Calculations on CdVF6 (P-1) with r2SCAN+U yield an elastic shear modulus of 15.9 GPa, a Young's modulus E of 37.6 GPa, a Poisson coefficient of 0.18, a volumetric mass density of 4.19 g/cm3, a K of 16.8 GPa and a Ranganathan–Ostoja-Starzewski anisotropy index of 4.6.